Calculated properties

## Rb2S (Pnma)
r²SCAN+rVV10 results
per-axis rms displacement of Rb atoms from equilibrium at 0 K: 0.057 Å
per-axis rms displacement of S atoms from equilibrium at 0 K: 0.066 Å

## 2H-LaBr2 (P6_3/mmc, No. 194)
r²SCAN+rVV10 results
per-axis rms displacement of La atoms from equilibrium at 0 K: 0.039 Å
per-axis rms displacement of Br atoms from equilibrium at 0 K: 0.049 Å

## Ba3SnP3 (P2_1/c, No. 14)
r²SCAN+rVV10 results
per-axis rms displacement of Ba atoms from equilibrium at 0 K: 0.044 Å
per-axis rms displacement of Sn atoms from equilibrium at 0 K: 0.038 Å
per-axis rms displacement of P atoms from equilibrium at 0 K: 0.058 Å

## YNi3Ga2 (P6/mmm, No. 191)
r²SCAN results
per-axis rms displacement of Y atoms from equilibrium at 0 K: 0.043 Å
per-axis rms displacement of Ni atoms from equilibrium at 0 K: 0.042 Å
per-axis rms displacement of Ga atoms from equilibrium at 0 K: 0.041 Å

## Ba2Si3O8 (P2_1/c, No. 14)
r²SCAN results
per-axis rms displacement of Ba atoms from equilibrium at 0 K: 0.039 Å
per-axis rms displacement of Si atoms from equilibrium at 0 K: 0.043 Å
per-axis rms displacement of O atoms from equilibrium at 0 K: 0.062 Å

## Cs3SbS4 (Pnma, No. 62)
r²SCAN+rVV10 results
per-axis rms displacement of Cs atoms from equilibrium at 0 K: 0.053 Å
per-axis rms displacement of Sb atoms from equilibrium at 0 K: 0.042 Å
per-axis rms displacement of S atoms from equilibrium at 0 K: 0.065 Å

## sodalite-type Sr4Al6O12S
r²SCAN results
per-axis rms displacement of Sr atoms from equilibrium at 0 K: 0.045 Å
per-axis rms displacement of Al atoms from equilibrium at 0 K: 0.044 Å
per-axis rms displacement of O atoms from equilibrium at 0 K: 0.063 Å
per-axis rms displacement of S atoms from equilibrium at 0 K: 0.059 Å

## alpha-PbO2-type MgF2
r²SCAN results
per-axis rms displacement of Mg atoms from equilibrium at 0 K: 0.050 Å
per-axis rms displacement of F atoms from equilibrium at 0 K: 0.058 Å

## BiAl2S4 (P4/nnc)
r²SCAN results
per-axis rms displacement of Bi atoms from equilibrium at 0 K: 0.037 Å
per-axis rms displacement of Al atoms from equilibrium at 0 K: 0.054 Å
per-axis rms displacement of S atoms from equilibrium at 0 K: 0.054 Å

## Ba(OH)2·3H2O (Pnma, No. 62)
r²SCAN+rVV10 results
per-axis rms displacement of Ba atoms from equilibrium at 0 K: 0.041 Å
per-axis rms displacement of O atoms from equilibrium at 0 K: 0.073 Å
per-axis rms displacement of H atoms from equilibrium at 0 K: 0.132 Å

## La4O4SeS2 (Amm2)
r²SCAN results
per-axis rms displacement of La atoms from equilibrium at 0 K: 0.033 Å
per-axis rms displacement of O atoms from equilibrium at 0 K: 0.058 Å
per-axis rms displacement of Se atoms from equilibrium at 0 K: 0.045 Å
per-axis rms displacement of S atoms from equilibrium at 0 K: 0.056 Å

## NiPtSi2 (P21/m)
r²SCAN results
per-axis rms displacement of Ni atoms from equilibrium at 0 K: 0.042 Å
per-axis rms displacement of Pt atoms from equilibrium at 0 K: 0.029 Å
per-axis rms displacement of Si atoms from equilibrium at 0 K: 0.047 Å

## SrMgCoF6 (P-31c, No. 163)
r²SCAN+U results
per-axis rms displacement of Sr atoms from equilibrium at 0 K: 0.042 Å
per-axis rms displacement of Mg atoms from equilibrium at 0 K: 0.052 Å
per-axis rms displacement of Co atoms from equilibrium at 0 K: 0.044 Å
per-axis rms displacement of F atoms from equilibrium at 0 K: 0.066 Å

## olivine-type Ca2SiSe4
r²SCAN+rVV10 results
per-axis rms displacement of Ca atoms from equilibrium at 0 K: 0.056 Å
per-axis rms displacement of Si atoms from equilibrium at 0 K: 0.049 Å
per-axis rms displacement of Se atoms from equilibrium at 0 K: 0.047 Å

## Rb6IBr5 (C2/m)
r²SCAN+rVV10 results
per-axis rms displacement of Rb atoms from equilibrium at 0 K: 0.057 Å
per-axis rms displacement of I atoms from equilibrium at 0 K: 0.052 Å
per-axis rms displacement of Br atoms from equilibrium at 0 K: 0.059 Å

## MgVSi2O6 (C2/c, No. 15)
r²SCAN+U results
per-axis rms displacement of Mg atoms from equilibrium at 0 K: 0.052 Å
per-axis rms displacement of V atoms from equilibrium at 0 K: 0.039 Å
per-axis rms displacement of Si atoms from equilibrium at 0 K: 0.040 Å
per-axis rms displacement of O atoms from equilibrium at 0 K: 0.055 Å

## GaAlN2 (Pmc2_1, No. 26)
r²SCAN results
per-axis rms displacement of Ga atoms from equilibrium at 0 K: 0.035 Å
per-axis rms displacement of Al atoms from equilibrium at 0 K: 0.042 Å
per-axis rms displacement of N atoms from equilibrium at 0 K: 0.048 Å

## Na2Fe2OSe2 (I4/mmm, No. 139)
r²SCAN results
per-axis rms displacement of Na atoms from equilibrium at 0 K: 0.069 Å
per-axis rms displacement of Fe atoms from equilibrium at 0 K: 0.049 Å
per-axis rms displacement of O atoms from equilibrium at 0 K: 0.059 Å
per-axis rms displacement of Se atoms from equilibrium at 0 K: 0.043 Å

## Co(BF4)2 (C2/c, No. 15)
r²SCAN+U+rVV10 results
per-axis rms displacement of Co atoms from equilibrium at 0 K: 0.051 Å
per-axis rms displacement of B atoms from equilibrium at 0 K: 0.061 Å
per-axis rms displacement of F atoms from equilibrium at 0 K: 0.069 Å

## C12H12Ag2N8Zn (P-42_1c, No. 114)
r²SCAN+rVV10 results
per-axis rms displacement of Ag atoms from equilibrium at 0 K: 0.048 Å
per-axis rms displacement of Zn atoms from equilibrium at 0 K: 0.046 Å
per-axis rms displacement of C atoms from equilibrium at 0 K: 0.068 Å
per-axis rms displacement of N atoms from equilibrium at 0 K: 0.065 Å
per-axis rms displacement of H atoms from equilibrium at 0 K: 0.142 Å

## Li2PdH2 (I4/mmm, No. 139)
r²SCAN results
per-axis rms displacement of Li atoms from equilibrium at 0 K: 0.090 Å
per-axis rms displacement of Pd atoms from equilibrium at 0 K: 0.041 Å
per-axis rms displacement of H atoms from equilibrium at 0 K: 0.153 Å

## BaV6O11 (Cmcm)
r²SCAN+U results
per-axis rms displacement of Ba atoms from equilibrium at 0 K: 0.034 Å
per-axis rms displacement of V atoms from equilibrium at 0 K: 0.039 Å
per-axis rms displacement of O atoms from equilibrium at 0 K: 0.054 Å

## CuScTe2 (R3m, No. 160)
r²SCAN+rVV10 results
per-axis rms displacement of Cu atoms from equilibrium at 0 K: 0.050 Å
per-axis rms displacement of Sc atoms from equilibrium at 0 K: 0.050 Å
per-axis rms displacement of Te atoms from equilibrium at 0 K: 0.039 Å

## Cd8Te7Se (F-43m)
r²SCAN+rVV10 results
per-axis rms displacement of Cd atoms from equilibrium at 0 K: 0.049 Å
per-axis rms displacement of Te atoms from equilibrium at 0 K: 0.043 Å
per-axis rms displacement of Se atoms from equilibrium at 0 K: 0.047 Å